Calculated properties

[LAK on r2SCAN geometries] InGaZnO4 in the amorphous phase, O atom (bonded to 2 In and 1 Ga; 3.63 Å from the defect) at an O vacancy (charge +2; the missing O was bonded to 1 Ga and 2 Zn; nearest metals Zn at 2.6 Å, Zn at 2.8 Å, Zn at 2.9 Å, Ga at 2.9 Å and Ga at 3.5 Å) (remark: such values missed their lab check; a learned potential made the glass): oxygen-17 quadrupolar coupling C_Q = 4.98 MHz
[LAK on r2SCAN geometries] amorphous oxide with a metal composition of In:Ga:Zn = 2:2:1, O atom (bonded to 2 In and 1 Ga; 3.17 Å from the defect) at interstitial H (charge +1; as a hydroxyl; nearest metals Zn at 2.4 Å, Zn at 2.6 Å, In at 2.7 Å, In at 2.7 Å and In at 2.8 Å) (remark: such values missed their lab check; a learned potential made the glass): oxygen-17 quadrupolar coupling C_Q = 4.10 MHz
[LAK on r2SCAN geometries] amorphous oxide with a metal composition of In:Ga:Zn = 4:2:3, O atom (bonded to 1 In, 1 Ga and 2 Zn; 3.09 Å from the defect) at interstitial H (charge -1; as a hydroxyl; nearest metals Ga at 2.3 Å, Zn at 2.5 Å, Zn at 2.5 Å, Zn at 2.5 Å and Ga at 2.6 Å) (remark: such values missed their lab check; a learned potential made the glass; it may ionize in a larger cell; metals trap two of the electrons, and in HSE06 such forms are almost never as stable as charge +1): oxygen-17 quadrupolar coupling C_Q = 1.90 MHz
[HSE06 on r2SCAN geometries] amorphous In-Ga-O with In:Ga = 3:1, O atom (bonded to 3 In; to 4 In without the defect; 3.57 Å from the defect) at interstitial H (charge -1; as a hydroxyl; nearest metals In at 2.4 Å, In at 2.5 Å, In at 2.6 Å, Ga at 2.9 Å and In at 2.9 Å) (remark: such values missed their lab check; a learned potential made the glass; it may ionize in a larger cell; metals trap two of the electrons, and in HSE06 such forms are almost never as stable as charge +1): oxygen-17 quadrupolar coupling C_Q = 5.52 MHz